Computed values

Within GGA-PBEsol, randomly placed Si vacancies in CoSi (P213) (12.0 per 100 lattice sites, or 24% of the Si sites, begun with parallel moments) is found to have a root-mean-square displacement of the atoms from their lattice sites of 0.15 Å and a largest principal strain against the perfect crystal at equal volume (in any cell, uncertain by up to 2 points) of 0.7 %.

Within GGA-PBEsol, antisite disorder in titanium aluminide (No. 123) (S_LRO = 0.00, versus 1 for the ordered crystal and 0 for random site occupancy) is found to have a root-mean-square displacement of the atoms from their lattice sites of 0.09 Å and a largest principal strain against the perfect crystal at equal volume (in any cell, uncertain by up to 2 points) of 2.9 %.

Within GGA-PBEsol, randomly placed C atoms on N sites in TaN (P-6m2) (2.9 per 100 lattice sites, or 6% of the N sites) is found to have a root-mean-square displacement of the atoms from their lattice sites of 0.01 Å and a largest principal strain against the perfect crystal at equal volume (in any cell, uncertain by up to 2 points) of 0.2 %.

Within GGA-PBEsol, randomly placed Zr vacancies in zirconium trialuminide (No. 139) (D023 phase, concentration of 48% on the Zr sublattice, or 12.0 per 100 total lattice sites) (remark: a cell changed shape, which a film might not allow) is found to have a root-mean-square displacement of the atoms from their lattice sites of 0.14 Å and a largest principal strain against the perfect crystal at equal volume (in any cell, uncertain by up to 2 points) of 5.3 %.

Randomly placed interstitial O atoms in titanium trialuminide (No. 139) (D0_22 phase, defect concentration 12.0 per 100 lattice sites) was studied in GGA-PBEsol, where its root-mean-square displacement of the atoms from their lattice sites equals 0.17 Å, its largest principal strain against the perfect crystal at equal volume (in any cell, uncertain by up to 2 points) equals 1.6 %, its mean number of Al neighbors of an interstitial equals 2.6 and its mean number of Ti neighbors of an interstitial equals 1.9.

Randomly placed interstitial H atoms in copper dialuminide (No. 140) (c = 6.2/100 per lattice site) was studied in GGA-PBEsol, where its root-mean-square displacement of the atoms from their lattice sites equals 0.12 Å, its largest principal strain against the perfect crystal at equal volume (in any cell, uncertain by up to 2 points) equals 1.8 % and its mean number of Al neighbors of an interstitial equals 2.

Antisite disorder in vanadium disilicide (No. 180) (S_LRO = 0.90, versus 1 for the ordered crystal and 0 for random site occupancy) was studied in GGA-PBEsol, where its root-mean-square displacement of the atoms from their lattice sites equals 0.09 Å and its largest principal strain against the perfect crystal at equal volume (in any cell, uncertain by up to 2 points) equals 0.7 %.